DFT results

[DFT-LDA] Cu3Ir2(10-11) (#166), slab thickness = 9.2 Å: density of states within about 0.2 eV of the Fermi level = 0.851 states/eV per atom
[SOGGA] Al4InP3Sb2 (#160) (remark: doubtful: it includes the strain energy of another functional's geometry): energy of formation = -0.18 eV per atom
[r²SCAN] Pt3Ni7 (Pmm2), (110) surface, 4.2 Å film: work function = 5.14 eV
[HSE] Mn2O6Zn(10-11) (#162), slab thickness = 11.9 Å (remark: doubtful): ionization potential = 7.62 eV
[r²SCAN] Ba2CoO7Si2 (#15), nitrogen dopant on an oxygen site (site 2 of 4), substitution level 1/28: net spin moment of the cell = 13 μB, largest spin moment on one atom = 2.737 μB
[GGA-PBEsol] vanadium(III) oxide (V2O3) (#148), (11-20) slab, slab thickness = 7.2 Å: electron affinity = 4.35 eV
[HISS] ε-tantalum nitride (#189), chromium dopant on a tantalum site (6-fold site), Cr doping level: 5.56% (remark: doubtful: the cells may differ in a second way, such as a distortion that only some of them made, so their differences needn't come from the stated change): net spin moment of the cell = 2.357 μB, largest spin moment on one atom = 2.535 μB
[PBEsol+D3(BJ)] ClCsF2 (#58), neutral chlorine vacancy, periodic cell with 32 atoms: net spin moment of the cell = 0.995 μB, largest spin moment on one atom = 0.290 μB
[r²SCAN+SOC] Mo5NbPt2 (#115), palladium dopant on a platinum site, substitution level 1/8: substitution energy = 0.91 eV
[r²SCAN] ordered Ge0.75Si0.25 (#160), neutral germanium vacancy (site 4 of 6), 72-atom host supercell, Ge-rich regime (remark: doubtful): defect formation energy = 2.57 eV
[BEEF-vdW] Al4HfIr5(110) (#123), slab thickness = 8.4 Å: density of states within about 0.2 eV of the Fermi level = 0.613 states/eV per atom
[PET-OMAD-S (machine-learned potential)] Cu10MgSr (#47), neutral interstitial copper, 24-site supercell, all Δμ = 0 relative to the elemental phases: defect formation energy = 0.10 eV
[GGA-PBEsol] Pd7PtSn (#42): density of states within about 0.4 eV of the Fermi level = 1.007 states/eV per atom, energy of mixing from Pd8Sn and Pt8Sn in the I4/mmm structure = -1.533 meV/atom
[HSE] F2MnSr2Te2 (#115), neutral strontium-on-manganese antisite defect, 28-site supercell, all Δμ = 0 relative to the elemental phases (remark: doubtful: it includes the strain energy of another functional's geometry): defect formation energy = -0.77 eV
[GGA-PBEsol] Ca4GeN8Sn3 (#166), neutral helium interstitial defect, periodic cell with 32 atoms: calculated widest gap near the Fermi level = 1.554 eV, calculated gap between filled and empty levels = 1.554 eV
[r²SCAN] Co4HfV (#216): density of states within about 0.4 eV of the Fermi level = 1.011 states/eV per atom, spin polarisation near the Fermi level = -22.95 %, largest spin moment on one atom = 1.658 μB
[HSE] AlAs3Ga2 (#20), silicon dopant on a gallium site (site 1 of 2), substitution level 1/8: calculated widest gap near the Fermi level = 1.393 eV, calculated gap between filled and empty levels = 0.000 eV
[r²SCAN] AuHf4N2Zn (#187): volume = 15.7 Å³ per atom
[GGA-PBEsol] BaRuY3, (001) film, ~13 Å thick, indexed on the ordered crystal's axes, outermost Ba replaced by La: work function = 3.13 eV
[rev-vdW-DF2] Hf2SSe3 (P3m1), V substituting for Hf (next to 3 S and 3 Se), 1 in 8 (remark: doubtful: the moment doesn't fit the electron count, so bands are partly filled on this k-mesh): net spin moment of the cell = 1.152 μB, largest spin moment on one atom = 1.239 μB
[GGA-PBEsol] AuCoNa2O4(010) (#38), slab thickness = 7.2 Å (remark: not the ground state): net moment = 0.25 μB per atom
[GGA-PBEsol] La2O5Sn (#55): bulk modulus = 159 GPa
[HSE] WC-type zirconium monotelluride, tungsten dopant on a zirconium site, substitution level 1/18: substitution energy = 4.75 eV
[GGA-PBEsol] Fe7Ir (I4/mmm): elastic constant C13 = 171.8 GPa, elastic constant C33 = 307.1 GPa, elastic constant C44 = 123.4 GPa, largest spin moment on one atom = 2.446 μB, Poisson's ratio (Hill average) = 0.304, longitudinal speed of sound in a polycrystal = 5.693 km/s
[HSE] Ni2Pt, (010) film, ca. 11 Å thick, outermost nickel exchanged for cobalt: net moment = 0.93 μB per atom
[DFT-LDA] BaHfN4W(100) (#11), slab thickness = 10.8 Å: ionization potential = 4.77 eV
[HSE] CdMg3Se6Zn2 (#8), neutral cadmium-on-zinc antisite defect (site 2 of 2), periodic cell with 36 atoms: calculated widest gap near the Fermi level = 2.548 eV, calculated gap between filled and empty levels = 2.548 eV
[HSE] Hg2SiTe4(101) (#121), slab thickness = 16.7 Å: electron affinity = 4.00 eV
[M05] CdBiS2Cl (C2/m), neutral Bi-on-Cd antisite (next to 6 S), 30-atom cell (remark: doubtful): net spin moment of the cell = 1 μB
[AM05] alpha-magnesium sesquicarbide (remark: doubtful: it includes the strain energy of another functional's geometry): energy of formation = 0.33 eV per atom [experimental value: formation enthalpy = 80 kJ/mol (298 K)]
[r²SCAN] Y3Sc7 (C2/m), (110) surface, 9.0 Å film: surface energy = 1.22 J/m²
[HSE] BaCaOSb2Sr2 (#107): energy of formation = -1.69 eV per atom